orthorhombic CoZrP in Pnma | r2SCAN meta-GGA | mass per unit volume: 7.27 g/cm3 | decomposition energy (negative if stable): -74 meV/atom | cohesive energy E_c: 5.74 eV per atom | N(E_F): 0.14 per eV per atom
Pd2BiTe in P-6m2, (11-22) surface | r2SCAN meta-GGA | E_surf: 0.6 J m⁻²
rhombohedral Rh4Nb(0001) surface in R-3m | DFT (PBE) | E_surf: 1.6 J m⁻²
1T-PtS2 in P-3m1 | r2SCAN+D4 | magnetic moment per atom: 0.0 Bohr magnetons per atom
orthorhombic CdBiO2I in Amm2 | an optimally tuned hybrid (PBE-based) | tuned short-range exact-exchange mixing parameter: 36.7 % | spread of the Wannier function used for tuning: 3.14 Å²
RaNiSi in Cmce, (100) surface, no spin | r2SCAN meta-GGA | work function φ: 1.5 eV
beta-Y2Si2O7 in C2/m | DFT-LDA | computed smallest direct band-gap energy E_g,dir: 4.82 eV
tetragonal Al3AuIr5Zr in I4/mmm | r2SCAN meta-GGA | mass per unit volume: 15.09 g/cm3 | decomposition energy (negative if stable): 40 meV/atom | cohesive energy E_c: 6.42 eV per atom | N(E_F): 0.41 per eV per atom
orthorhombic AlLi3P2 in Cmce | r2SCAN meta-GGA | electronic dielectric permittivity ε_el (r2SCAN meta-GGA): 6.29
orthorhombic Al4SiO4 in Cmc21 | HSE06 hybrid DFT | computed electronic band gap: 3.8 eV
monoclinic NiCuSr2N2(011) surface in P21/m | r2SCAN meta-GGA (remark: may be polar) | E_surf: 1.1 J m⁻²
monoclinic TlSeO2F in P21/m | vdW-DF-cx | magnetic moment per atom: 0.0 Bohr magnetons per atom
sellaite (MgF2) | r2SCAN, with faces that a learned potential relaxed and DFT didn't | 5 nm particle formation energy from slabs optimized with a machine learning potential rather than DFT: -3.760 eV per atom
perovskite MoNaO3 | r2SCAN+U | ΔE_f: -2.0 eV per atom
hexagonal TlLiSO4 in P63 | r2SCAN+rVV10 | magnetic moment per atom: 0.0 Bohr magnetons per atom
Pr3Pt2P in Cmmm, (010) surface | the study of adsorption in HSE06 (starting from PBEsol's structures) | ΔE_ads(CH3) at the HSE06 level: 0.62 eV
tetragonal NiZr2 in I4/mmm | r2SCAN meta-GGA | magnetic moment per atom: 0.0 Bohr magnetons per atom
CsCl-type RuSi in Pm-3m | DFT (PBE) | magnetic moment per atom: 0.0 Bohr magnetons per atom
tetragonal AlZn2AgSe4(110) surface in I-42m | band alignment in G0W0 (on r2SCAN's bands) | E_vac − E_VBM (G0W0, lowest-energy surface): 6.87 eV | depth of the G0W0 quasiparticle conduction band edge below the vacuum level: 4.32 eV
AcIr2P in P6222 | r2SCAN meta-GGA | ΔE_f: -1.0 eV per atom
B(CF3)Cl2, 100 °C | B3LYP-D3(BJ) energies with OrbMol vibrations in transition-state theory | log₁₀ of the selectivity S for oxide: -6.65
orthorhombic GaNaBr4 in P212121 | r2SCAN+rVV10 | cell volume per atom: 30 Å³ per atom
Cu6ZnAl in Fm-3m | r2SCAN meta-GGA | cell volume per atom: 12 Å³ per atom
1100 °C-grown WSe2 + 5% WS2 alloy (anion share 0.8, Ta dopant at 10^20.61 atoms/cm³) | HSE06 with charged-cell correction | acceptor binding energy: 0.153 eV